Computed values

compound, symmetry, functional, result
Y4ScMg3, "P4/mmm, tetragonal", r2SCAN, resistivity–mean free path product along the worst axis 60.2 ×10⁻¹⁶ Ω m²
Hf2PdAl8, P4/mmm, r2SCAN, resistivity–mean free path product along the worst axis 25.4 ×10⁻¹⁶ Ω m²
Zr2PdPt9, "P4/mmm, tetragonal", r2SCAN, resistivity–mean free path product along the worst axis 21.4 ×10⁻¹⁶ Ω m²
V2PtGe, "P4/mmm, tetragonal", r2SCAN, resistivity–mean free path product along the worst axis 22.4 ×10⁻¹⁶ Ω m²
Mg3In4, "Cmmm, orthorhombic", r2SCAN, resistivity–mean free path product along the worst axis 13.5 ×10⁻¹⁶ Ω m²
Sr2Pd3Bi, "R-3m, rhombohedral", r2SCAN, resistivity–mean free path product along the worst axis 25.6 ×10⁻¹⁶ Ω m²
Y2AgGa2, "P4/mbm, tetragonal", r2SCAN, resistivity–mean free path product along the worst axis 18.1 ×10⁻¹⁶ Ω m²
Y3Sc, Imm2, r2SCAN, resistivity–mean free path product along the worst axis 28.6 ×10⁻¹⁶ Ω m²; current spin polarisation P 13 %
Sr5Bi3O12, "P-1, triclinic", r2SCAN, resistivity–mean free path product along the worst axis 928 ×10⁻¹⁶ Ω m²
Ba2Mn2P2N, "C2/m, monoclinic", r2SCAN, resistivity–mean free path product along the worst axis 809 ×10⁻¹⁶ Ω m²
La8CuAl2, "C2/m, monoclinic", r2SCAN, resistivity–mean free path product along the worst axis 34.1 ×10⁻¹⁶ Ω m²
Pd3InSb2, "Cmcm, orthorhombic", r2SCAN, resistivity–mean free path product along the worst axis 19.6 ×10⁻¹⁶ Ω m²
LaCu5Ag, Pnma, r2SCAN, resistivity–mean free path product along the worst axis 23.2 ×10⁻¹⁶ Ω m²
Fe2Ni5Cu, "I4/mmm, tetragonal", r2SCAN, resistivity–mean free path product along the worst axis 10.1 ×10⁻¹⁶ Ω m²; current spin polarisation P 75 %
MgPd14Ga, "P4/mmm, tetragonal", r2SCAN, resistivity–mean free path product along the worst axis 11.2 ×10⁻¹⁶ Ω m²
HfFe4Zn8, "I4/mmm, tetragonal", r2SCAN, resistivity–mean free path product along the worst axis 17.1 ×10⁻¹⁶ Ω m²
YPdPtZn, "R3m, rhombohedral", r2SCAN, resistivity–mean free path product along the worst axis 22.6 ×10⁻¹⁶ Ω m²
Ni12Zn3Ga, P4/mmm, r2SCAN, resistivity–mean free path product along the worst axis 12.7 ×10⁻¹⁶ Ω m²; current spin polarisation P 22 %
Mg8Pt2Ga, "C2/m, monoclinic", r2SCAN, resistivity–mean free path product along the worst axis 22.8 ×10⁻¹⁶ Ω m²
Ba2PtGa3, "Fmmm, orthorhombic", r2SCAN, resistivity–mean free path product along the worst axis 60.5 ×10⁻¹⁶ Ω m²
Ti2NbNi2Zn2, "R-3m, rhombohedral", r2SCAN, resistivity–mean free path product along the worst axis 14.2 ×10⁻¹⁶ Ω m²
V3W3Al, "P-1, triclinic", r2SCAN, resistivity–mean free path product along the worst axis 20.5 ×10⁻¹⁶ Ω m²
NiCoPdS4, Imma, r2SCAN, resistivity–mean free path product along the worst axis 20.9 ×10⁻¹⁶ Ω m²
ZrTi4Ru, C2/m, r2SCAN, resistivity–mean free path product along the worst axis 23.6 ×10⁻¹⁶ Ω m²
Ba2Cu3AgSb4, "P-4m2, tetragonal", r2SCAN+rVV10, resistivity–mean free path product along the worst axis 57.9 ×10⁻¹⁶ Ω m²
Ti4Mo3Cu, "Pmmm, orthorhombic", r2SCAN, resistivity–mean free path product along the worst axis 14.9 ×10⁻¹⁶ Ω m²
ScZrCu, "C2/m, monoclinic", r2SCAN, resistivity–mean free path product along the worst axis 24.2 ×10⁻¹⁶ Ω m²; current spin polarisation P 2 %
Nb3CP, "Cmcm, orthorhombic", r2SCAN, resistivity–mean free path product along the worst axis 18.8 ×10⁻¹⁶ Ω m²
Tl3Cu2SnBr9, "P-3m1, trigonal", r2SCAN+rVV10, resistivity–mean free path product along the worst axis 83.7 ×10⁻¹⁶ Ω m²; current spin polarisation P -22 %
Co3Ni2Ir4, "C2/m, monoclinic", r2SCAN, resistivity–mean free path product along the worst axis 13.6 ×10⁻¹⁶ Ω m²; current spin polarisation P 17 %
V2Ir9Cu, "P4/mmm, tetragonal", r2SCAN, resistivity–mean free path product along the worst axis 17.2 ×10⁻¹⁶ Ω m²
Eu3Ga4Ge6, "C2/m, monoclinic", r2SCAN, resistivity–mean free path product along the worst axis 225 ×10⁻¹⁶ Ω m²; current spin polarisation P -13 %